First-principles data

When Nb₂Mo₂SSe₇ (P3m1) is calculated with GFN1-xTB (tight binding), the density of electronic states g(E) within roughly 0.4 eV on either side of the Fermi level is 0.520 states/eV per atom.